DFT results

single Zr dopant replacing a host atom 4.5 Å under the Ti(0001) surface by rev-vdW-DF2 (remark: magnetic, but relaxed without spin) -> height of Zr above the clean surface's top atoms -4.48 Å, displacement of Zr from the lattice site 0.05 Å, distance from Zr to the nearest Ti 2.93 Å, Bader charge of Zr -0.34 e, largest displacement of a host atom 0.12 Å